Simulation summary

Task: estimate the PET-OMat-S (machine-learned potential) result for Y5CoHg4 [P4/mmm].
Answer: formation energy -0.43 eV/atom

Task: estimate the GGA-PBEsol result for PbZrP2O8 [C2/m].
Answer: formation energy -2.54 eV/atom

Q: What does GGA-PBEsol give for FeCoPtNi [Pmmm]?
A: The formation energy is -0.13 eV/atom.

Task: estimate the PET-MAD-S 1.6 (machine-learned potential) result for ordered In0.6Al0.4Sb0.6P0.4 [C2/m].
Answer: formation energy -0.08 eV/atom

Task: estimate the rev-vdW-DF2 result for TaNbS4 [P1].
Answer: formation energy -1.21 eV/atom

Task: estimate the GGA-PBEsol result for Y4Sc3 [I4/mmm].
Answer: formation energy 0.06 eV/atom

Task: estimate the r²SCAN result for BaYTi2O6 [P4/mmm].
Answer: formation energy -3.45 eV/atom

Task: estimate the r²SCAN result for TaCuTe5 [Cmcm] (remark: doubtful: it includes the strain energy of another functional's geometry).
Answer: formation energy -0.22 eV/atom